Computed values

rhombohedral Sc₂Au₄ZnIn [R3̄m]
functional: r²SCAN
Bader volume averaged over Sc sites: 10.6 Å3
Bader volume averaged over Au sites: 23.6 Å3
Bader volume averaged over Zn sites: 13.0 Å3
Bader volume averaged over In sites: 17.9 Å3

monoclinic Zr₂NiGa₃ [Cm]
functional: r²SCAN
Bader volume averaged over Zr sites: 15.2 Å3
Bader volume averaged over Ni sites: 15.9 Å3
Bader volume averaged over Ga sites: 17.7 Å3

LaNi2Ga4 [Pnma]
functional: r²SCAN
Bader volume averaged over La sites: 22.3 Å3
Bader volume averaged over Ni sites: 15.4 Å3
Bader volume averaged over Ga sites: 16.3 Å3

Ti4Au3Al2 [C2/m]
functional: r²SCAN
Bader volume averaged over Ti sites: 12.2 Å3
Bader volume averaged over Au sites: 25.9 Å3
Bader volume averaged over Al sites: 11.2 Å3

orthorhombic LaPt₅Si₂ [Immm]
functional: r²SCAN
Bader volume averaged over La sites: 19.8 Å3
Bader volume averaged over Pt sites: 19.7 Å3
Bader volume averaged over Si sites: 9.1 Å3

α-quartz silica [P3₂21]
functional: r²SCAN
Bader volume averaged over Si sites: 2.7 Å3
Bader volume averaged over O sites: 17.6 Å3

monoclinic Zn₂PaI₈ [C2/m]
functional: r2SCAN+rVV10
Bader volume averaged over Zn sites: 15.1 Å3
Bader volume averaged over Pa sites: 22.3 Å3
Bader volume averaged over I sites: 51.9 Å3

tetragonal Sn₃SbTe₄ [I4/mmm]
functional: r2SCAN+rVV10
Bader volume averaged over Sn sites: 25.8 Å3
Bader volume averaged over Sb sites: 29.0 Å3
Bader volume averaged over Te sites: 36.3 Å3